{"formula": "O_i near the a-HfO2/a-Al2O3 interface", "case": "in amorphous Al2O3, 1.9 Å from interface 1, coordinated by 1 Al and 2 Hf in charge state +2 and by 2 Al and 1 Hf in charge state -2", "xc": "TASK", "remark": "one site in one model; a metastable level in HSE06; the defect moves or rebonds away from this site; its depth differs with its charge; the same calculation in HSE06 missed its lab check", "transition level above valence band of amorphous HfO2 (0/-1) [eV]": 2.04}
{"formula": "N on O's site near the interface of amorphous HfO2 on amorphous SiO2", "case": "0.7 Å into the amorphous HfO2 from interface 1, at a site bonded to 1 Hf + 1 Si", "xc": "TASK", "remark": "one site in one model; a metastable level in HSE06; the glass itself may hold the carrier; the same calculation in HSE06 missed its lab check", "transition level above valence band of amorphous HfO2 (+1/0) [eV]": 0.90, "transition level above valence band of amorphous HfO2 (0/-1) [eV]": 0.89}
{"formula": "Ga vacancy near the interface of a HfO2 layer on a GaN(0001) substrate", "case": "depth 4.2 Å in GaN, interface 2 = N-polar (000-1) GaN meeting HfO2, 4 N nearest neighbours", "xc": "HSE06", "remark": "one site in one model; a metastable level; the defect moves or rebonds away from this site; this method missed its lab check", "transition level above valence band of amorphous HfO2 (+1/0) [eV]": 1.64, "transition level below conduction band of amorphous HfO2 (+1/0) [eV]": 3.92}